Simulation summary

Formula  Symmetry  Theory  Remark  net spin moment [μ_B/atom]
NdNiSi2  Cmcm  r²SCAN  4f moments left out  0.00
LaGeBO5  P3_1  HSE  -  0.00